First-principles data

Task: estimate the PBEsol result for the (101̄0) surface of hexagonal CaZnPb (P6₃mc) (film thickness 12.2 Å).
Answer: work function 4.09 eV

Task: estimate the HSE06 result for the (110) surface of Co2PtNi2 (I4/mmm) (3.6 Å film) (remark: doubtful: the cells may be in different spin or electronic states, so their differences needn't come from the stated change).
Answer: work function 4.72 eV

Task: estimate the PBEsol result for the (100) surface of orthorhombic EuCoO₃ (Pnma) (film thickness 10.6 Å) (remark: doubtful).
Answer: work function 5.09 eV

Task: estimate the HSE06 result for a (10-11) film of Ba2Sr7 (about 10 Å thick ({811} on the underlying cubic axes)) (remark: doubtful: this k-mesh is coarse for a metal).
Answer: work function 2.45 eV

Task: estimate the r²SCAN+SOC result for the (100) surface of CaIr2GaSi (P4/nmm) (8.2 Å film).
Answer: work function 4.15 eV

Task: estimate the r2SCAN result for the (101̄1) surface of rhombohedral Ta₆NbCo₆ (R3̄m) (film thickness 8.4 Å).
Answer: work function 4.28 eV

Q: What does HSE06 give for a thin (110)-oriented layer of VNi (thickness ≈ 9 Å, indexed as {100} in the underlying cubic cell)?
A: The work function is 4.26 eV.

Q: What does HSE06 give for the (010) surface of Hf4TiC2N3 (Immm) (9.0 Å film)?
A: The work function is 2.64 eV.

Task: estimate the optB88-vdW result for the (110) surface of cubic PdAl (P2₁3) (film thickness 6.9 Å).
Answer: work function 4.59 eV

Q: What does r2SCAN give for the (001) surface of monoclinic NaSO₂ (P2/c) (film thickness 11.5 Å)?
A: The work function is 4.06 eV.

Q: What does PBEsol+U give for a thin (100)-oriented layer of LaSnO (film thickness ~10 Å, plane indexed on the ordered lattice)?
A: The work function is 2.83 eV.

Q: What does optB88-vdW give for the (100) surface of tetragonal SrMgZnGa₂ (I4̄m2) (film thickness 6.5 Å)?
A: The work function is 3.04 eV.